Within r2SCAN+rVV10 shifted to the HSE06 gap, C₁₇H₁₈Br₂N₂O in No. 15 is found to have an index of refraction at 64° to the a-axis for a wavelength of 589 nm of 1.64, a refractive index for 589 nm light polarised parallel to the b-axis of 1.99 and a refractive index (589 nm, 25° from c) of 2.38.

Within r2SCAN+rVV10 shifted to the HSE06 gap, Tl3Sm3NpS8 in R-3m is found to have a no(589 nm) of 2.65 and a nc(589 nm) of 2.60.

RaU(PO₄)₂ in No. 15 was studied in r2SCAN+U shifted to the HSE06 gap, where its real part of the refractive index for E ∥ a at 589 nm equals 1.78, its index of refraction at 589 nm for light polarized perpendicular to the ab-plane equals 1.80 and its refractive index for 589 nm light polarised parallel to the b-axis equals 1.81.

Within r2SCAN+rVV10 shifted to the HSE06 gap, C₁₁H₂₀N₂O₂ in No. 7 is found to have a refractive index at 589 nm normal to the bc plane of 1.52, a refractive index for 589 nm light polarised parallel to the b-axis of 1.60 and a nc(589 nm) of 1.63.